Calculations on Nb2BiO6 (No. 12) with r2SCAN yield a bulk elastic modulus of 126 GPa.

Calculations on Ir2Y5O12 (No. 12) with r2SCAN yield a bulk elastic modulus of 164 GPa.

Calculations on Au3Sn4 (R-3m) with r2SCAN+rVV10 yield a bulk elastic modulus of 86 GPa.

Calculations on Y2Cd3In3 (Pmmm) with PBEsol yield a bulk elastic modulus of 67 GPa.

Calculations on MnMg3O4 (No. 12) with r2SCAN+U yield a bulk elastic modulus of 164 GPa.

Calculations on ScZr3C2ON (Pm) with r2SCAN yield a bulk elastic modulus of 220 GPa.

With r2SCAN, we obtain for Ti5HfC6 (No. 12) a bulk elastic modulus of 257 GPa.

Calculations on TaPt4 (I4/m) with r2SCAN+rVV10 yield a bulk elastic modulus of 288 GPa.

With r2SCAN+rVV10, we obtain for ZrBi2 (Pnnm) a bulk elastic modulus of 78 GPa.

Calculations on ScCu3O6 (No. 65) with r2SCAN yield a bulk elastic modulus of 194 GPa.

With r2SCAN+rVV10, we obtain for calcite-type cadmium(II) carbonate a bulk elastic modulus of 111 GPa. As measured, it has a bulk modulus of 97 GPa.

Calculations on Zn2HgSe2S (No. 36) with r2SCAN+rVV10 yield a bulk elastic modulus of 66 GPa.